{"formula": "BeHg₃S₄", "sg": "I-42m, No. 121", "xc": "r2SCAN", "calculated E_gap [eV]": 0.79}
{"formula": "Cu₃BiS₃", "sg": "P2₁2₁2₁, No. 19", "xc": "DD-r2SCANH with spin-orbit coupling", "calculated E_gap [eV]": 1.16, "experimental value": "optical gap = 1.4 eV (direct forbidden Tauc fit, optical absorption)"}
{"formula": "chalcopyrite CdSiAs₂", "xc": "r2SCANh", "calculated E_gap [eV]": 1.61, "experimental value": "band gap = 1.6 eV (chalcopyrite, 298 K)"}
{"formula": "Bi₂TeO₆", "sg": "Cmce, No. 64", "xc": "r2SCANh", "calculated E_gap [eV]": 2.91}